monoclinic Al5 As6 Ga2 P1 (Cm, No. 8), neutral phosphorus-on-gallium antisite (PGa) (next to 3 As and 1 P), 28-atom cell, from the pure elements | PET-MAD-S 1.6 (machine-learned potential) | formation energy: 2.6 eV